DFT results

With PBEsol, we obtain for ScZrRh$_2$ in Fm-3m an average volume per atom of 16.7 Å^3/atom.
With r2SCAN, we obtain for Zr$_5$TaAu$_2$ in P-4m2 an average volume per atom of 20.2 Å^3/atom.
Calculations on orthorhombic MnPt₄VZr₂ in Cmmm with PET-OMat-S (machine-learned potential) yield an average volume per atom of 16.2 Å^3/atom.
With PBEsol, we obtain for MgY$_3$N in Pm-3m (biaxial ε$_∥$ = +3%, (001) plane) an average volume per atom of 23.3 Å^3/atom.
Calculations on MgAg$_2$Cu in I4/mmm with vdW-DF3-opt1 yield an average volume per atom of 15.7 Å^3/atom.
With PET-OMat-S (machine-learned potential), we obtain for Pt$_6$ZnGa in Cmmm an average volume per atom of 15.4 Å^3/atom.
With r²SCAN+rVV10, we obtain for NiWF$_6$ in R-3 an average volume per atom of 12.2 Å^3/atom.
With LDA, we obtain for In$_4$TeSe$_2$S in Cm (biaxial ε$_∥$ = -3%, (100) plane) an average volume per atom of 27.9 Å^3/atom.